First-principles data

Crystal; Space group; Case; Theory; Substitutional energy [eV]
Hf₄PdGa; P4/mcc, #124; Au atom occupying a Pd lattice site, 1 in 4; r²SCAN; 0.3